DFT results

Task: estimate the PBEsol+D3(BJ) result for an atomically thin sheet of Cd2ZnCl6 in C2/m (1-layer slab).
Answer: calculated band gap 3.94 eV

Q: What does HSE06@PBE give for a (111) film of CdF2 (about 10 Å thick)?
A: The calculated band gap is 5.12 eV.